DFT results

| crystal | system | method | remark | d(O_ads–Si_surf), shortest [Å] | d(Cl_ads–Si_surf), shortest [Å] | d(Mo_ads–Si_surf), shortest [Å] | Δd$_{max}$(Mo–Cl)/d$_0$ upon adsorption [%] | Bader charge of the adsorbate [e] |
|---|---|---|---|---|---|---|---|---|
| clean NiSi(010) facet (space group No. 62 in the Pnma setting, shortest lattice vector b) | MoO2Cl2 adsorbed, slab cell with a surface area of 1.13 nm² | r2SCAN+rVV10 | a structure isn't fully relaxed; includes a rearrangement of the surface; the adsorbed molecule has a nearly broken bond; the slab has a lower form | 1.67 | 2.13 | 2.59 | 26 | -2.29 |